| Compound | Symmetry | Method | Result |
|---|---|---|---|
| CaLaAgSe<sub>3</sub> | P2<sub>1</sub>/m | PET-OMat-S (machine-learned potential) | E<sub>form</sub> -1.54 eV atom⁻¹ |
| Ag<sub>2</sub>PbCl<sub>4</sub> | C2/m | WC | bulk modulus 28 GPa |